{"formula": "one added water molecule (whole or as two hydroxyls) in amorphous In-Ga oxide (In:Ga = 1:1)", "case": "at a site beside a void where it rests at charge 0 as two hydroxyls, with O bonded to In at 2.15 Å, Ga at 2.19 Å, In at 2.34 Å, and O bonded to In at 2.21 Å, In at 2.29 Å", "xc": "DD-PBE0", "remark": "a learned potential made the glass; not checked against measurements, and a related check on crystals missed; one site in one model", "energy of two hydroxyls relative to the intact molecule [eV]": -0.29}
{"formula": "RP-phase Ca₃Ti₂O₇", "case": "(001) film at +2% biaxial strain, space group Cmc21, the ideal Ruddlesden-Popper cell's axes a ≤ b", "xc": "GGA-PBEsol", "remark": "not checked against measurements", "mean polar off-centring of titanium along the a axis [angstrom]": 0.105, "average b-axis polar displacement of titanium atoms [angstrom]": 0.105, "c component of the average Ti polar displacement [angstrom]": 0.000}